DFT results

PBEsol ΔSCF on r2SCAN geometries predicts that C on Si's site next to interstitial H in 4H-SiC [P63mc] (4H polytype, charge +1, on the Si site with 4 C at 1.88 to 1.89 Å, atom: C with 3 C at 1.53 to 1.54 Å, part of the defect) (remark: such values missed their lab check; less sure, as charge may have moved towards the hole) has a C 1s core-level shift with respect to the site-averaged pristine bulk value of 3.51 eV.